crystal & case & functional & remark & result \\
\hline
clean (110) facet of Mo & reaction [C4H9O3P]H* + MoO2Cl2 → [C4H9O3P]MoOCl2(OH)* at a full inhibitor layer of butylphosphonic acid (bound by BuPO3H2 → PC4H10O3* + ½ H2; 5.9 per nm²), 1.54 nm² cell, gas at 10 Pa & transition-state theory on rev-vdW-DF2//r²SCAN+rVV10 & not checked against measurements; a higher saddle may lie on the way; the adsorbed precursor is ionized, so this holds only at about one per cell; with estimated vibrations & Arrhenius activation energy of the reaction from the adsorbed state (400 °C) 3.05 eV; log10 of the rate constant of the reaction from the adsorbed state in s⁻¹ (400 °C) -11.4 \\
amorphous HfO$_2$ surface with an OH density of 6.7 nm⁻² & reaction O-H* + Hf(NMe2)4 → O-Hf(NMe2)3* + HNMe2 (Hf(NMe2)4 = tetrakis(dimethylamido)hafnium) at a full inhibitor layer of butylamine (bound by BuNH2 + OH* → C4H10N* + H2O; 4.2 per nm²), less one molecule per cell,, 1.19 nm² cell, gas at 10 Pa & transition-state theory on HSE06-D3(BJ)//r²SCAN+rVV10 & not checked against measurements; from a constrained structure, not a true saddle; one patch of a glass that a learned potential made; the top may be a constrained point on the way into the layer; with estimated vibrations & Arrhenius activation energy of the reaction from the adsorbed state (250 °C) 0.66 eV; log10 of the rate constant of the reaction from the adsorbed state in s⁻¹ (250 °C) 1.1; log10 of the reaction probability per collision (250 °C) -10.3 \\
TiN(111), with a full layer of O in the places of the next N, and H on one O in three, carrying the product of O-H* + MoO2Cl2 → O-MoO2Cl* + HCl & reaction MoO2Cl* + H2 → MoHO2* + HCl, 0.93 nm² cell, gas at 10 Pa & transition-state theory on rev-vdW-DF2//r²SCAN+rVV10 & not checked against measurements; a structure isn't fully relaxed; includes a surface proton's move; with estimated vibrations & Arrhenius activation energy of the reaction from the adsorbed state (250 °C) 1.40 eV; log10 of the rate constant of the reaction from the adsorbed state in s⁻¹ (250 °C) -1.7 \\
amorphous Al$_2$O$_3$ surface with an OH density of 7.2 nm⁻² & reaction O-H* + Ru(PhEt)(Et-chd) → O-Ru(PhEt)(Et-chd·H)* (Ru(PhEt)(Et-chd) = (1-ethyl-1,4-cyclohexadiene)(ethylbenzene)ruthenium), 1.11 nm² cell, gas at 10 Pa & transition-state theory on r²SCAN+rVV10 & this method missed its lab check on sticking probabilities; a lower path may exist; crowded by its periodic images; one patch of a glass that a learned potential made; the slab has a lower form & Arrhenius activation energy of the reaction from the adsorbed state (250 °C) 1.49 eV; log10 of the prefactor of the reaction from the adsorbed state in s⁻¹ (250 °C) 12.3; log10 of the rate constant of the reaction from the adsorbed state in s⁻¹ (250 °C) -2.1; log10 of the reverse rate constant in s⁻¹ (250 °C) 7.9; log10 of the forward rate per site in s⁻¹, ignoring the reverse reaction (250 °C) -6.0 \\
methylated amorphous SiO$_2$ with 2.8 × 10¹⁴ Si-CH$_3$/cm² and 1.4 × 10¹⁴ OH/cm² (SiOCH model) & reaction [C8H18O3P]* + Ru(tmm)(CO)3 → [C8H18O3P]Ru(tmm)(CO)2* + CO (Ru(tmm)(CO)3 = tricarbonyl(trimethylenemethane)ruthenium) at a full inhibitor layer of octylphosphonic acid (bound by OctPO3H2 + OH* → PC8H18O3* + H2O; 0.7 per nm²), 1.45 nm² cell, gas at 10 Pa & transition-state theory on ωB97M-V//r²SCAN+rVV10 & not checked against measurements; an unconfirmed saddle; one patch of a glass that a learned potential made; the slab may have a lower form; with estimated vibrations & Arrhenius activation energy of the reaction from the adsorbed state (250 °C) 1.83 eV; log10 of the rate constant of the reaction from the adsorbed state in s⁻¹ (250 °C) -4.6; log10 of the reverse rate constant in s⁻¹ (250 °C) 7.5; log10 of the reaction probability per collision (250 °C) -16.5 \\
amorphous TiO2 with 4.1 OH per nm² & reaction [C6H6N]* + MoO2Cl2 → Cl* + [C6H6N]MoO2Cl at a full inhibitor layer of aniline (bound by aniline + OH* → C6H6N* + H2O; 2.7 per nm²), less one molecule per cell,, 1.46 nm² cell, gas at 10 Pa & transition-state theory on rev-vdW-DF2//r²SCAN+rVV10 & not checked against measurements; a higher saddle may lie on the way; an unconfirmed saddle; one patch of a glass that a learned potential made; with estimated vibrations & Arrhenius activation energy of the reaction from the adsorbed state (400 °C) 0.66 eV; log10 of the rate constant of the reaction from the adsorbed state in s⁻¹ (400 °C) 8.3; log10 of the reverse rate constant in s⁻¹ (400 °C) 9.1; log10 of the reaction probability per collision (400 °C) -0.9 \\
clean (0001) facet of Ru & reaction Hf(NMe2)4 → C8H23HfN4* + H* (by C-H scission; Hf(NMe2)4 = tetrakis(dimethylamido)hafnium) at a full inhibitor layer of butanoic acid (bound by nPrCOOH → C4H7O2* + ½ H2; 6.3 per nm²), less one molecule per cell,, 1.57 nm² cell, gas at 10 Pa & transition-state theory on rev-vdW-DF2//r²SCAN+rVV10 & not checked against measurements; with estimated vibrations & Arrhenius activation energy of the reaction from the adsorbed state (250 °C) 2.35 eV; log10 of the rate constant of the reaction from the adsorbed state in s⁻¹ (250 °C) -14.0; log10 of the reaction probability per collision (250 °C) -29.5 \\
2×1-reconstructed Si(100) with both atoms of each dimer terminated by one Cl apiece & reaction Cl* + GeH4 → H* + GeH3Cl, 1.18 nm² cell, gas at 10 Pa & transition-state theory on HSE06-D3(BJ)//r²SCAN+rVV10 & r2SCAN+rVV10 missed its lab check on sticking probabilities & Arrhenius activation energy of the reaction from the adsorbed state (250 °C) 1.58 eV; log10 of the rate constant of the reaction from the adsorbed state in s⁻¹ (250 °C) -4.2; log10 of the reverse rate constant in s⁻¹ (250 °C) 1.3; log10 of the reaction probability per collision (250 °C) -16.8 \\
clean (111) facet of Cu & reaction CoCp2 → C10H9Co* + H* (by C-H scission; CoCp2 = bis(cyclopentadienyl)cobalt) at a full inhibitor layer of aniline (bound by aniline → C6H6N* + ½ H2; 5.4 per nm²), less one molecule per cell,, 1.48 nm² cell, gas at 10 Pa & transition-state theory on optB88-vdW//r²SCAN+rVV10 & not checked against measurements; a higher saddle may lie on the way; an unconfirmed saddle; with estimated vibrations & Arrhenius activation energy of the reaction from the adsorbed state (250 °C) 3.53 eV; log10 of the rate constant of the reaction from the adsorbed state in s⁻¹ (250 °C) -22.8; log10 of the reverse rate constant in s⁻¹ (250 °C) 9.1; log10 of the reaction probability per collision (250 °C) -31.1 \\
a-MoO$_3$ surface (4.1 OH nm⁻²) representing the native oxide of molybdenum & reaction O-H* + HfCl4 → O-HfCl3* + HCl at a full inhibitor layer of (dimethylamino)trimethylsilane (bound by SiMe3(NMe2) + H* → SiC3H9* + C2H7N; 2.7 per nm²), 1.46 nm² cell, gas at 10 Pa & transition-state theory on HSE06-D3(BJ)//r²SCAN+rVV10 & not checked against measurements; a surface atom is drawn up, over an unknown barrier; from a constrained structure, not a true saddle; one patch of a glass that a learned potential made; the products lie above the transition state; with estimated vibrations & Arrhenius activation energy of the reaction from the adsorbed state (250 °C) 0.41 eV; log10 of the rate constant of the reaction from the adsorbed state in s⁻¹ (250 °C) 9.1; log10 of the reaction probability per collision (250 °C) -2.0 \\
clean (110) facet of W & reaction Hf(NMe2)4 → C8H23HfN4* + H* (by C-H scission; Hf(NMe2)4 = tetrakis(dimethylamido)hafnium) at a full inhibitor layer of 1,2,4-triazole (bound by triazole → C2H3N3*; 2.7 per nm²), 1.48 nm² cell, gas at 10 Pa & transition-state theory on optB88-vdW//r²SCAN+rVV10 & not checked against measurements; with estimated vibrations & Arrhenius activation energy of the reaction from the adsorbed state (250 °C) 0.30 eV; log10 of the rate constant of the reaction from the adsorbed state in s⁻¹ (250 °C) 10.2; log10 of the reverse rate constant in s⁻¹ (250 °C) 7.7; log10 of the reaction probability per collision (250 °C) 0.0 \\
a-Si$_3$N$_4$ with an areal density of 4.3 per nm² for NH$_2$ and 4.3 per nm² for NH & reaction N-H* + Zr(NMe2)4 → N-Zr(NMe2)3* + HNMe2 (Zr(NMe2)4 = tetrakis(dimethylamido)zirconium), 1.16 nm² cell, gas at 10 Pa & transition-state theory on optB88-vdW//r²SCAN+rVV10 & r2SCAN+rVV10 missed its lab check on sticking probabilities; crowded by its periodic images; its edge-sharing tetrahedra may be unusually reactive; one patch of a glass that a learned potential made; the slab has a lower form & Arrhenius activation energy of the reaction from the adsorbed state (250 °C) 0.30 eV; log10 of the rate constant of the reaction from the adsorbed state in s⁻¹ (250 °C) 7.6; log10 of the reaction probability per collision (250 °C) -1.5 \\